DFT (LDA) gives tetragonal Hf2NbO8Ti (No. 111) (-0.75% biaxial strain in the (001) plane) (remark: doubtful) an electronic density of states near the Fermi level (within about 0.4 eV) of 0.372 states/eV per atom.